formula & system & method & remark & result \\
\hline
SiHN(C(CH3)(NCH3))(CH3) adsorbed on Ni/Si-terminated NiSi(111) & - & RPBE//rev-vdW-DF2 & the same calculation in rev-vdW-DF2 missed its lab check; the surface itself rearranges & formation energy (against CH4(g), NH3(g), SiH4(g) and H2(g)) 4.74 eV \\
CH3CNHCH3 adsorbed on Rh(111) & - & optB88-vdW//rev-vdW-DF2 & the same calculation in rev-vdW-DF2 missed its lab check & formation energy (against CH4(g), NH3(g) and H2(g)) 1.64 eV \\
TiBr2 adsorbate on γ-phase TiAl(110) with Al termination & - & r2SCAN+rVV10//rev-vdW-DF2 & the same calculation in rev-vdW-DF2 missed its lab check; the energy of spin polarization is rev-vdW-DF2's; the slab's lower magnetic state isn't used & formation energy (against Ti(s), HBr(g) and H2(g)) -4.15 eV \\
CH3NHCH2 adsorbed on the Mo(110) surface & - & r2SCAN+rVV10//rev-vdW-DF2 & the same calculation in rev-vdW-DF2 missed its lab check & formation energy (against CH4(g), NH3(g) and H2(g)) 0.73 eV \\
N_O defect in a-In-Zn-O (In/Zn = 2/1) & at an O site originally bonded to Zn at 1.90 Å, In at 2.05 Å, In at 2.08 Å, Fermi level at the conduction band minimum, against ½N2 and ½O2 & r²SCAN & a learned potential made the glass; not checked against measurements, and a related check on crystals missed; one site in one model & formation energy (charge +1) 4.51 eV \\
CH3NH adsorbed on W(110) & - & rev-vdW-DF2 & this method missed its lab check & formation energy (against CH4(g), NH3(g) and H2(g)) -0.46 eV \\
PF2 adsorbed on the Pt(111) surface & - & RPBE//rev-vdW-DF2 & the same calculation in rev-vdW-DF2 missed its lab check & formation energy (against HF(g), PH3(g) and H2(g)) -2.04 eV \\
Cl_O defect in a-In-Ga-Zn-O with a cation ratio of In:Ga:Zn = 4:2:3 & at an O site originally bonded to In at 2.05 Å, In at 2.10 Å, In at 2.11 Å, Fermi level at the conduction band minimum, against ½Cl2 and ½O2 & HISS & a learned potential made the glass; not checked against measurements; one site in one model; includes a lasting rearrangement of the glass & formation energy (charge -1) 3.38 eV \\
V_Si defect in the near-interface region of SiO2-on-Si0.75Ge0.25(001) with Si0.75Ge0.25 pseudomorphically strained to Si & 2.0 Å into the Si0.75Ge0.25 from interface 2, at a site bonded to 4 Si, Fermi level at the VBM of Si0.75Ge0.25, against Si & r²SCAN & one site in one model; includes a wider rearrangement of the stack; not converged with the cell's size; not checked against measurements & formation energy (charge +2) 3.89 eV \\
SiI2N(C(CH3)(NCH(CH3)2))(CH(CH3)2) adsorbed on the Si-terminated CoSi2(111) surface & - & r2SCAN+rVV10//rev-vdW-DF2 & the same calculation in rev-vdW-DF2 missed its lab check & formation energy (against CH4(g), NH3(g), SiH4(g), HI(g) and H2(g)) 3.51 eV \\
CH2C(C)NH2 adsorbed on Co(0001) & - & r2SCAN+rVV10//rev-vdW-DF2 & the same calculation in rev-vdW-DF2 missed its lab check & formation energy (against CH4(g), NH3(g) and H2(g)) 3.78 eV \\
interstitial O in amorphous InGaZnO4 (cooled at 3 K/ps) & at a site where it rests at charge 0 as a peroxide ion, with O bonded to Ga at 2.06 Å, In at 2.37 Å, In at 2.44 Å, and O bonded to Ga at 1.86 Å, In at 2.44 Å, Fermi level at the conduction band minimum, against ½O2 & HISS & a learned potential made the glass; not checked against measurements, and a related check on crystals missed; one site in one model & formation energy (charge -2) -1.91 eV \\